## monoclinic Ti$_{2}$WCo$_{3}$Al$_{2}$Ge (#6)
PET-OMat-S (machine-learned potential) results
remark: doubtful: the cell and its end members may not have kept one structure
enthalpy of mixing ΔH$_{mix}$ from the Amm2 end members Ti$_{2}$WCo$_{3}$Ge$_{3}$ and Ti$_{2}$WCo$_{3}$Al$_{3}$: -12.46 meV/atom